First-principles data

TiN(100) (clean surface), reaction Ir(acac)3 → IrC5H7O2* + C5H7O2* + C5H7O2* (in which further bonds part too; Ir(acac)3 = tris(acetylacetonato)iridium), in-plane cell area 1.78 nm², pressure of the gas 10 Pa by transition-state theory on rev-vdW-DF2//r2SCAN+rVV10 (remark: this method missed its lab check on sticking probabilities; a structure isn't fully relaxed) => log10 of the reactive uptake coefficient at 250 °C 0.0